Calculations on Ti6Ge2Pt (P-62m) with HSE06 (remark: without LO-TO splitting) yield an ω_max(Γ) of 317 cm-1.

Calculations on MgV3N (Pm-3m, No. 221) with r2SCAN yield a net spin moment of 0.53 Bohr magnetons per atom.

With HSE06, we obtain for Ta3VIr2 (Fmm2, No. 42) a DOS within ~0.2 eV of EF of 0.627 states/eV per atom.

Calculations on In5AlP4As2 (P3m1, No. 156) (+1% biaxial strain in the (11-20) plane) with SevenNet-0+D3(BJ) (machine-learned potential) yield an E_strain of 1.592 meV per atom and a mean biaxial stress (tension positive) of 0.990 GPa.